Computed values

A (0001) slab of thallium hafnium titanium sulfide TlHf2TiS6 (#189) (alternative slab cut) was studied in r²SCAN, where its vacuum work function equals 2.9 eV.
Within r²SCAN, the (10-17) surface of La2NS (R-3m) is found to have a vacuum work function of 2.2 eV.
Within r2SCAN+rVV10, N3Te2Th3(001) surface (#139) is found to have a vacuum work function of 6.4 eV.
The (100) surface of Hf2N2Po (P21/m) was studied in r2SCAN+rVV10, where its vacuum work function equals 4.4 eV.
A (111) slab of lanthanum lead oxide La3PbO (#221) was studied in r²SCAN, where its vacuum work function equals 3.1 eV.
The (100) surface of LuNiSi3 (Cmmm) (no spin) was studied in r²SCAN, where its vacuum work function equals 4.4 eV.
Within r²SCAN, a (11-20) slab of Er5Pt4 intermetallic (#166) is found to have a vacuum work function of 3.4 eV.
rock-salt protactinium nitride(331) surface was studied in GGA-PBE, where its vacuum work function equals 3.0 eV.